Computed values

| formula | space group | case | functional | remark | ΔE<sub>f</sub> [eV] |
|---|---|---|---|---|---|
| Ta<sub>4</sub>Mo<sub>3</sub>Ir | Pmmm | neutral Ir vacancy, 32-atom supercell, elemental reference states | vdW-DF3-opt1 | doubtful: it includes the strain energy of another functional's geometry | 3.43 |
| Ta3W2 | I4/mmm | neutral H interstitial, 25-atom cell, W-rich | HSE06 hybrid DFT | doubtful: it includes the strain energy of another functional's geometry | -0.53 |
| ordered Cd<sub>0.8</sub>Zn<sub>0.2</sub>S<sub>0.8</sub>Te<sub>0.2</sub> | Imm2 | neutral S vacancy (site 3 of 4), 30-atom supercell, elemental reference states | r²SCAN+rVV10 | - | 3.27 |
| FeIr<sub>2</sub> | P2<sub>1</sub>/m | neutral H in an interstitial position, Ir-rich limit, 24-atom supercell | SevenNet-l3i5 (machine-learned potential) | doubtful: it relaxed to a cell whose proportions differ from the given one's by over 8% | 0.44 |
| In4Al3P6As | P1 | neutral As-on-P antisite (site 3 of 6), 28-atom cell, from the pure elements | DFT-LDA | doubtful: it includes the strain energy of another functional's geometry | 0.07 |
| La4IrSe2S | P2/m | neutral Ir vacancy, 32-atom cell, from the pure elements | PET-MAD-S 1.6 (machine-learned potential) | - | 2.54 |
| double perovskite Ca2CoWO6 | - | Va_Co^0 center, supercell size: 40 atoms, reference: pure elements | BEEF-vdW | doubtful: it includes the strain energy of another functional's geometry | 2.07 |
| Co<sub>3</sub>GaAl<sub>3</sub> | R-3m | neutral Ga antisite on the Co site, 28-atom supercell, elemental reference states | PET-OMat-S (machine-learned potential) | - | 2.16 |
| HfTa<sub>4</sub>Nb<sub>2</sub>C<sub>7</sub> | C2/m | neutral Ta antisite on the Nb site, 28-atom supercell, elemental reference states | r2SCAN meta-GGA | - | -0.10 |
| Hf<sub>3</sub>Nb<sub>3</sub>TiC<sub>7</sub> | Cm | neutral C vacancy (site 4 of 7), 42-atom supercell, elemental reference states | r2SCAN meta-GGA | - | 0.93 |
| In<sub>2</sub>GaAl<sub>3</sub>As<sub>6</sub> | P31m | neutral In antisite on the Al site, 36-atom supercell, elemental reference states | r²SCAN+rVV10 | doubtful: it includes the strain energy of another functional's geometry | 0.44 |
| ordered In<sub>0.75</sub>Ga<sub>0.25</sub>N | R-3m | neutral Ga antisite on the In site (site 2 of 2), 32-atom supercell, elemental reference states | r2SCAN meta-GGA | - | -0.13 |
| Sr<sub>3</sub>HfV<sub>2</sub>O<sub>9</sub> | P-3m1 | neutral Sr vacancy (site 1 of 2), 30-atom supercell, elemental reference states | r2SCAN meta-GGA | - | 6.16 |
| ordered In<sub>0.75</sub>Ga<sub>0.125</sub>Al<sub>0.125</sub>N | P3m1 | neutral He in an interstitial position, 32-atom supercell, elemental reference states | r²SCAN+rVV10 | doubtful: it includes the strain energy of another functional's geometry | 1.10 |
| ordered CaRh<sub>2</sub>In<sub>0.5</sub>Ga<sub>1.5</sub> | P-4m2 | neutral In antisite on the Rh site (site 1 of 3), 30-atom supercell, elemental reference states | r²SCAN+SOC | - | 1.67 |
| AuCu<sub>7</sub>Sn<sub>8</sub> | P2/m | neutral Cu vacancy (site 4 of 5), 32-atom supercell, elemental reference states | HSE06 hybrid DFT | doubtful: it includes the strain energy of another functional's geometry | 0.57 |